## h-YInO3
DD-r2SCANH with spin-orbit coupling results
DD-r²SCANH direct–fundamental gap difference Eg,dir − Eg: 0.29 eV

## CuCd2AlS4 (I-42m)
DD-r2SCANH with spin-orbit coupling results
DD-r²SCANH direct–fundamental gap difference Eg,dir − Eg: 0.00 eV

## ZnGa2S4 (P-42m)
DD-r2SCANH with spin-orbit coupling results
DD-r²SCANH direct–fundamental gap difference Eg,dir − Eg: 0.00 eV

## Ba4VN4 (P-1)
DD-r2SCANH with spin-orbit coupling results
DD-r²SCANH direct–fundamental gap difference Eg,dir − Eg: 0.11 eV

## HfZr2Se6 (P-3m1)
DD-r2SCANH with spin-orbit coupling results
DD-r²SCANH direct–fundamental gap difference Eg,dir − Eg: 0.75 eV

## CaInI3 (Cmcm)
DD-r2SCANH with spin-orbit coupling results
DD-r²SCANH direct–fundamental gap difference Eg,dir − Eg: 0.14 eV

## ordered Mg0.5Zn0.5SiAs2 (I-4)
DD-r2SCANH with spin-orbit coupling results
DD-r²SCANH direct–fundamental gap difference Eg,dir − Eg: 0.00 eV

## ordered Cd0.5Zn0.5Te0.75Se0.25 (C2)
DD-r2SCANH with spin-orbit coupling results
DD-r²SCANH direct–fundamental gap difference Eg,dir − Eg: 0.00 eV

## CuBC4N4 (P-43m)
DD-r2SCANH with spin-orbit coupling results
DD-r²SCANH direct–fundamental gap difference Eg,dir − Eg: 0.14 eV

## Ag2BeSnTe4 (I-4)
DD-r2SCANH with spin-orbit coupling results
DD-r²SCANH direct–fundamental gap difference Eg,dir − Eg: 0.07 eV

## LaSiO3F (P-62c)
DD-r2SCANH with spin-orbit coupling results
DD-r²SCANH direct–fundamental gap difference Eg,dir − Eg: 0.10 eV

## GeO (P212121)
DD-r2SCANH with spin-orbit coupling results
DD-r²SCANH direct–fundamental gap difference Eg,dir − Eg: 0.04 eV

## perovskite BiInO3 (Pna21)
DD-r2SCANH with spin-orbit coupling results
DD-r²SCANH direct–fundamental gap difference Eg,dir − Eg: 0.11 eV

## SrSiN2 (P21/c)
DD-r2SCANH with spin-orbit coupling results
DD-r²SCANH direct–fundamental gap difference Eg,dir − Eg: 0.15 eV

## KLaSiO4 (Pnma)
DD-r2SCANH with spin-orbit coupling results
DD-r²SCANH direct–fundamental gap difference Eg,dir − Eg: 0.01 eV

## Na3GaSe3 (P21/c)
DD-r2SCANH with spin-orbit coupling results
DD-r²SCANH direct–fundamental gap difference Eg,dir − Eg: 0.00 eV

## Mg3In2S6 (C2/m)
DD-r2SCANH with spin-orbit coupling results
DD-r²SCANH direct–fundamental gap difference Eg,dir − Eg: 0.37 eV

## perovskite BaSnO3
DD-r2SCANH with spin-orbit coupling results
DD-r²SCANH direct–fundamental gap difference Eg,dir − Eg: 0.38 eV

## CuIn2PSe2 (I-4m2)
DD-r2SCANH with spin-orbit coupling results
DD-r²SCANH direct–fundamental gap difference Eg,dir − Eg: 0.00 eV

## Y3InO6 (P1)
DD-r2SCANH with spin-orbit coupling results
DD-r²SCANH direct–fundamental gap difference Eg,dir − Eg: 0.25 eV

## Ca3Ta2O8 (I41/a)
DD-r2SCANH with spin-orbit coupling results
DD-r²SCANH direct–fundamental gap difference Eg,dir − Eg: 0.04 eV

## orthorhombic Cu2ZnSiSe4
DD-r2SCANH with spin-orbit coupling results
DD-r²SCANH direct–fundamental gap difference Eg,dir − Eg: 0.00 eV

## CdZn2O3 (Cc)
DD-r2SCANH with spin-orbit coupling results
DD-r²SCANH direct–fundamental gap difference Eg,dir − Eg: 0.00 eV

## defect chalcopyrite HgGa2Se4 (I-4)
DD-r2SCANH with spin-orbit coupling results
DD-r²SCANH direct–fundamental gap difference Eg,dir − Eg: 0.00 eV